DFT results

formula  symmetry  system  lab value  theory  remark  result
Gd2CrO6  C2/c  -  -  r²SCAN  -  shear modulus 41 GPa; Young's modulus 107 GPa
antifluorite Mg2Sn  Fm-3m  -  -  r2SCAN+rVV10  -  net magnetic moment 0.00 μB/atom
ZnRu15MnGe15 (10-11) surface  R3  -  -  r²SCAN  -  surface energy 1.72 J/m2
chalcopyrite silver aluminium sulfide  -  -  -  r²SCAN  -  electronic permittivity by r2SCAN 5.29
Sn2OI2  C2/m  -  -  HSE06+D3  -  calculated least direct gap 1.90 eV; calculated band gap with spin-orbit coupling 1.71 eV; density 5.57 g/cm³; energy above competing phases 38 meV/atom
Nb3CaC3  I4132  -  -  r²SCAN  -  density 6.08 g/cm³; energy above competing phases 304 meV/atom; cohesive energy 6.60 eV/atom; states at Fermi level 0.31 per eV per atom
CdI2-type GeI2  P-3m1  -  -  the study of doping limits (r2SCAN+rVV10, against HSE06's band edges)  -  p-type doping limit above the valence-band top 0.26 eV; n-type doping limit below the conduction-band bottom 1.54 eV; lower doping limit 0.26 eV
monoclinic yttria  C2/m  -  Y2O3 (Ia-3): shear modulus = 67 GPa, Young's modulus = 175 GPa (298 K)  r²SCAN  -  shear modulus 69 GPa; Young's modulus 181 GPa
SmNiO3 (samarium nickelate)  R-3  -  -  HSE  4f moments left out  largest atomic moment 1.60 μB; magnetisation 0.22 T; lead of parallel spins over the best other order 3 meV per magnetic atom
ZnGe2S3  Imm2  -  -  r²SCAN  -  volume 24.2 Å³/atom
DyCo2In  Pmma  -  -  r²SCAN  -  formation energy -0.31 eV/atom
HgZn17PdTe18  Pmn21  -  -  r²SCAN  -  bulk modulus 50 GPa
Ta2InBa4TlO12  R-3  -  -  HSE  -  calculated band gap with spin-orbit coupling 4.57 eV
RuC2O2I2  C2/c  -  -  r2SCAN+rVV10  -  density 4.20 g/cm³; energy above competing phases -8 meV/atom; cohesive energy 5.02 eV/atom
Ni4GeAs3  P63/mmc  -  -  r2SCAN+rVV10  -  volume 13.8 Å³/atom
Zn4PSeSCl  Pc  -  -  HSE  -  calculated band gap 2.73 eV
ZnTiSiO5  Cc  -  -  r²SCAN  -  net magnetic moment 0.00 μB/atom
La2Cs2AsS2  R-3m  -  -  optB86b-vdW  -  density 4.31 g/cm³; energy above competing phases 43 meV/atom; states at Fermi level 0.34 per eV per atom
BiTlO3  Pna21  -  -  HSE  -  calculated least direct gap 2.58 eV; calculated band gap with spin-orbit coupling 2.46 eV
ZnBeP4  Pbca  -  -  r²SCAN  -  formation energy -0.38 eV/atom
TaMnGa4Al2  P-4m2  (112) surface, slab: large  -  RPBE  -  adsorption energy of OH by RPBE -0.71 eV
TiWO4  Cmmm  -  -  r2SCAN+U  -  formation energy -2.62 eV/atom
RbScHf3N5  R3m  -  -  r²SCAN  -  shear modulus 108 GPa; Young's modulus 267 GPa
Mg5CdSn6As12  I-4  -  -  the study of doping limits (r2SCAN, against HSE06's band edges)  -  p-type doping limit above the valence-band top 0.39 eV; n-type doping limit below the conduction-band bottom -0.63 eV